First-principles data

Q: What does r2SCAN+U give for CaBiFeO4 [Pmc21]?
A: The maximum local magnetic moment is 3.89 μB, the magnetization is 0.00 T and the energy change from FM to the most stable non-FM ordering is -189 meV per magnetic atom.

Q: What does r2SCAN give for CsCr2F6 [Imma]?
A: The maximum local magnetic moment is 2.90 μB, the magnetization is 0.57 T and the energy change from FM to the most stable non-FM ordering is 4 meV per magnetic atom.

Task: estimate the r2SCAN result for BaMnCoGa2P [P4/nmm].
Answer: maximum local magnetic moment 3.72 μB, magnetization 0.00 T, magnitude of the spin polarisation P at the Fermi energy 0.00 % and energy change from FM to the most stable non-FM ordering -218 meV per magnetic atom

Task: estimate the r2SCAN+rVV10 result for BiRhRuO6 [Pmn21].
Answer: maximum local magnetic moment 1.16 μB, magnetization 0.11 T, magnitude of the spin polarisation P at the Fermi energy 84 % and energy change from FM to the most stable non-FM ordering -72 meV per magnetic atom

Task: estimate the r2SCAN+rVV10 result for Ag5TiS4 [P-1] (remark: the magnetic order is undecided).
Answer: maximum local magnetic moment 0.40 μB, magnetization 0.00 T, magnitude of the spin polarisation P at the Fermi energy 0.00 % and energy change from FM to the most stable non-FM ordering -2 meV per magnetic atom

Q: What does r2SCAN give for Nb2Mn3Be [P63/mmc]?
A: The maximum local magnetic moment is 2.64 μB, the magnetization is 0.00 T, the magnitude of the spin polarisation P at the Fermi energy is 0.00 % and the energy change from FM to the most stable non-FM ordering is -179 meV per magnetic atom.

Task: estimate the r2SCAN+rVV10 result for Fe2ScSbS5 [P21/m].
Answer: maximum local magnetic moment 3.15 μB, magnetization 0.00 T and energy change from FM to the most stable non-FM ordering -186 meV per magnetic atom

Q: What does r2SCAN give for HfTaFe4Sn2 [P4/mmm]?
A: The maximum local magnetic moment is 2.01 μB, the magnetization is 0.00 T, the magnitude of the spin polarisation P at the Fermi energy is 0.00 % and the energy change from FM to the most stable non-FM ordering is -149 meV per magnetic atom.